First-principles data

DFT-HSE06 run on Al7BN8 (Cm), Ni at the Al position, ordered alloy, Wyckoff position 4b, coordinated by 4 N at an average distance of 1.90 Å finished: distance from the Ni atom to its nearest neighbour, N (charge -1) = 1.96 Å, displacement of the Ni atom from the lattice site (charge -1) = 0.09 Å, distance from the Ni atom to its nearest neighbour, N (charge -2) = 2.02 Å, displacement of the Ni atom from the lattice site (charge -2) = 0.26 Å, distance from the Ni atom to its nearest neighbour, N (charge -3) = 1.94 Å, displacement of the Ni atom from the lattice site (charge -3) = 0.61 Å